First-principles data

first intermediate in the aqueous cleavage of the Al-O bond of Al(OH)2(H2O)-OSi(OH)3 (a cluster model of a silicate of Al) by two HF, 3 further explicit waters, etchant at 1 mol/L, its parts already together, a path on which the metal first binds the new group; at this point: with the bond whole and a new group other than water on the metal by ωB97M-V/SMD//B3LYP-D4 => Al(central)–O(leaving) Wiberg index 0.56, IAO net charge q(Al) of the central atom 1.57 e, charge of the departing O atom in the intrinsic atomic orbital basis -1.07 e, WBI of the newly formed Al–F bond 0.54